Simulation summary

## YCu6Ge2 (yttrium copper germanide) (space group P4/mmm, no. 123), Ga_{Ge}, site fraction 1/8
DFT (r2SCAN) results
density of states within about 0.4 eV of the Fermi level: 0.308 states/eV per atom

## W5Cr3N8 (tungsten chromium nitride) (space group P3m1, no. 156), Ti_{Cr} (site 1 of 3), Ti doping level: 8.33%
DFT (r2SCAN) results
density of states within about 0.4 eV of the Fermi level: 0.393 states/eV per atom
spin polarisation near the Fermi level: 16.89 %
net spin moment of the cell: 22.36 μB
largest spin moment on one atom: 1.817 μB

## Pu2O2S (space group P-3m1, no. 164), V_{O}⁰, calculated in a cell of 30 atoms
PBEsol+SOC results
remark: doubtful: the moment doesn't fit the electron count, so bands are partly filled on this k-mesh
net spin moment of the cell: 57.48 μB
largest spin moment on one atom: 4.749 μB
largest orbital moment on one atom, in size: 2.082 μB

## Hg3STe2(100) surface (space group I-4m2, no. 119), 6.7 Å thick film
hybrid DFT (HSE06) results
computed band gap: 1.1 eV

## Cu-Sn compound Cu3Sn (space group P63/mmc, no. 194), (10-10) surface plane, 9.5 Å thick film
HISS results
computed band gap: 0.0 eV
experiment: bulk Cu3Sn (phase not stated): band gap = 0 eV (a metal, no gap)

## Cu2GeS3 (space group Imm2), Sn substituting for Ge, 1 in 5
hybrid DFT (HSE06) results
density of states within about 0.4 eV of the Fermi level: 0.014 states/eV per atom

## FeAl3Si2 (space group Pbcn)
r²SCAN+rVV10 results
density of states within about 0.4 eV of the Fermi level: 0.245 states/eV per atom

## stannite Cu2CdGeS4
SCAN+rVV10 results
electron effective mass: 0.12 m_e

## Mg-Sc-Ir compound MgSc6Ir5 (space group Immm, no. 71), (001) surface plane, 20.6 Å thick film
DFT-PBEsol results
density of states within about 0.2 eV of the Fermi level: 0.554 states/eV per atom

## MoSi2C3 (space group P63mc, no. 186), C_{Si}⁰ (site 1 of 2), relative to the pure elements, supercell of 48 atoms
hybrid DFT (HSE06) results
remark: doubtful: it includes the strain energy of another functional's geometry
formation energy: 4.2 eV

## ZrPdNiSn (space group F-43m), (110) surface, 4.5 Å film
hybrid DFT (HSE06) results
density of states within about 0.2 eV of the Fermi level: 0.496 states/eV per atom

## Sc5Si2Te2, (001) thin film, approximately 11 Å thick, indexed in the ordered unit cell, with Y on the outermost Sc sites
hybrid DFT (HSE06) results
work function: 2.6 eV